Simulation summary

amorphous HfO2 between TaN(001) electrodes with 4.8 more O per nm², Hf atom (bonded to 1 H at 2.00 Å and 5 O at 2.01 to 2.27 Å; bonded to the added H; 3.4 Å into the amorphous HfO2 from the electrode's outer plane) at interstitial H (1.8 Å into the amorphous HfO2 from the electrode's outer plane) in a stack by PBEsol ΔSCF on r²SCAN geometries (remark: atoms' shifts narrowly missed their lab check; one small model of the interface; the stack has a lower, rebuilt form; a final state screened by an electron from the metal, up to 1 eV under the poorly screened one; the oxide's binding energies are probably too high) => ΔBE (Hf 4f, Fermi-referenced solid minus vacuum-referenced HfF₄ gas) -8.15 eV